Calculated properties

Sn$_{3}$SeTe$_{2}$ (C2/c) (-0.8% isotropic strain within the (001) plane) was studied in DFT-r2SCAN, where its longest Sn bond length in the first coordination shell equals 3.238 Å and its strain perpendicular to the (001) plane equals 0.845 %.
Within DFT-r2SCAN, ordered PbGe$_{0.75}$Sn$_{0.25}$ (Cmm2) is found to have a longest Sn bond length in the first coordination shell of 2.898 Å.
Within DFT-r2SCAN, ordered Sn$_{0.5}$Ge$_{0.5}$ (C2/m) (+0.8% isotropic strain within the (001) plane) is found to have a longest Sn bond length in the first coordination shell of 2.839 Å and a strain perpendicular to the (001) plane of -0.527 %.
Ni3Sn4 (C2/m) (-3.6% uniaxial strain along [100]) was studied in DFT-r2SCAN, where its longest Sn bond length in the first coordination shell equals 2.903 Å and its mean ε$_{trans}$ equals 1.030 %.
Pb3ZrTiSnO9 (Cm) (-0.5% biaxial strain in the (010) plane) was studied in DFT-r2SCAN, where its longest Sn bond length in the first coordination shell equals 2.104 Å and its strain perpendicular to the (010) plane equals 0.334 %.
Within DFT-HSE06, K3AuSn4 (Pmmn) (at 2 GPa) is found to have a longest Sn bond length in the first coordination shell of 3.127 Å and a relative volume change of -9.931 %.
Within DFT-r2SCAN, ordered PbSnS$_{1.5}$Te$_{0.5}$ (Pmm2) is found to have a longest Sn bond length in the first coordination shell of 3.316 Å.
Si8Ge3C3Sn2 (Pm) (at 1.5 GPa) was studied in DFT-r2SCAN, where its longest Sn bond length in the first coordination shell equals 2.595 Å and its relative volume change equals -1.433 %.
ordered Ag$_{2}$Cd$_{0.5}$Hg$_{0.5}$SnS$_{2}$Se$_{2}$ (P1) was studied in DFT-HSE06, where its longest Sn bond length in the first coordination shell equals 2.548 Å.
CH$_{3}$Cl$_{3}$Sn (Pnma) was studied in r2SCAN+D3(BJ), where its longest Sn bond length in the first coordination shell equals 2.658 Å.
Within DFT-r2SCAN, MnP-type PdSn (+1.6% uniaxial strain parallel to [010]) is found to have a longest Sn bond length in the first coordination shell of 2.816 Å and a mean ε$_{trans}$ of -0.708 %.
Ge2Sn2TeSSe2 (Cm) (at 2 GPa) was studied in r2SCAN+rVV10, where its longest Sn bond length in the first coordination shell equals 3.452 Å and its relative volume change equals -6.698 %.